First-principles data

Compound	Space group	System	Functional	Electron work function [eV]	measured
SnBi₂Sb₂	No. 164	(011̄5) surface plane	DFT (r2SCAN)	4.2	-
Mg2Ir3Si	P63/mmc	(10-12) surface	DFT (r2SCAN)	4.2	-
Ta₃Os	No. 123	(001) surface plane	DFT-PBEsol	3.7	-
Sn2As	P-3m1	(11-20) surface	r2SCAN+rVV10	4.2	-
BaPt₂B₂	No. 139	(105) surface plane	DFT (LDA)	3.2	-
Sr4LaPt2	C2/c	(511) surface	DFT (r2SCAN)	2.4	-
L10 MnIr	No. 123	(101) surface plane	DFT (r2SCAN)	4.9	-
NdZn2Ge2	I4/mmm	(116) surface	DFT (r2SCAN)	3.9	-
KZn₂Sb₂	No. 139	(001) surface plane	DFT (r2SCAN)	1.8	-
ScInO	No. 166	(101̄1) surface plane	DFT (r2SCAN)	3.6	-
LuB₁₂	No. 225	(110) surface plane	DFT (r2SCAN)	3.7	LuB12 (phase not stated): work function 4.3 eV (compact sample, effective value at 1900 K, thermionic emission)
GdReCo	No. 74	(101) surface plane	DFT (r2SCAN)	2.5	-